Calculated properties

Calculations on Fe₃Pd₃Pt₂ (Pmmm, #47) with r²SCAN yield an average QTAIM atomic volume of Fe of 10.4 Å^3, an average QTAIM atomic volume of Pd of 15.3 Å^3 and an average QTAIM atomic volume of Pt of 18.1 Å^3.

With r²SCAN, we obtain for MgRu₂As₂ (I4/mmm, #139) an average QTAIM atomic volume of Mg of 7.1 Å^3, an average QTAIM atomic volume of Ru of 20.1 Å^3 and an average QTAIM atomic volume of As of 18.9 Å^3.

With r²SCAN, we obtain for Yb₂(CN₂)₃ (R-3c, #167) an average QTAIM atomic volume of Yb of 13.3 Å^3, an average QTAIM atomic volume of C of 7.0 Å^3 and an average QTAIM atomic volume of N of 19.2 Å^3.

Calculations on AmIBr (Pnma) with r2SCAN+rVV10 yield an average QTAIM atomic volume of Am of 23.8 Å^3, an average QTAIM atomic volume of I of 40.5 Å^3 and an average QTAIM atomic volume of Br of 30.1 Å^3.

Calculations on K₂CdNiF₆ (Fm-3m, #225) with r2SCAN+U yield an average QTAIM atomic volume of K of 19.2 Å^3, an average QTAIM atomic volume of Cd of 13.4 Å^3, an average QTAIM atomic volume of Ni of 8.5 Å^3 and an average QTAIM atomic volume of F of 14.5 Å^3.

Calculations on Sr₃Pt₂Bi₄ (C2/m, #12) with r2SCAN+rVV10 yield an average QTAIM atomic volume of Sr of 20.8 Å^3, an average QTAIM atomic volume of Pt of 25.1 Å^3 and an average QTAIM atomic volume of Bi of 37.7 Å^3.

With r²SCAN, we obtain for Hf₂CuAl₃ (Cm, #8) an average QTAIM atomic volume of Hf of 16.1 Å^3, an average QTAIM atomic volume of Cu of 20.4 Å^3 and an average QTAIM atomic volume of Al of 16.1 Å^3.

With r²SCAN, we obtain for ZrSi₆₄ (P-43m, #215) an average QTAIM atomic volume of Zr of 14.8 Å^3 and an average QTAIM atomic volume of Si of 20.2 Å^3.

Calculations on NbIrCuIn (F-43m, #216) with r²SCAN yield an average QTAIM atomic volume of Nb of 13.8 Å^3, an average QTAIM atomic volume of Ir of 21.8 Å^3, an average QTAIM atomic volume of Cu of 12.9 Å^3 and an average QTAIM atomic volume of In of 15.4 Å^3.

Calculations on Ag₂Zr(SeO₃)₂F₂ (Cmce, #64) with r²SCAN yield an average QTAIM atomic volume of Ag of 19.3 Å^3, an average QTAIM atomic volume of Zr of 9.6 Å^3, an average QTAIM atomic volume of Se of 15.0 Å^3, an average QTAIM atomic volume of O of 13.4 Å^3 and an average QTAIM atomic volume of F of 12.3 Å^3.

With r2SCAN+rVV10, we obtain for CsPrS₂ (R-3m, #166) an average QTAIM atomic volume of Cs of 36.9 Å^3, an average QTAIM atomic volume of Pr of 20.2 Å^3 and an average QTAIM atomic volume of S of 34.3 Å^3.

Calculations on MgIrAs (Pnma, #62) with r²SCAN yield an average QTAIM atomic volume of Mg of 5.8 Å^3, an average QTAIM atomic volume of Ir of 24.1 Å^3 and an average QTAIM atomic volume of As of 19.3 Å^3.